Calculated properties

Calculations on Sb1 Sc3 Te2 (C2/c, #15) with r²SCAN+rVV10 yield a calculated band gap of 0.0 eV.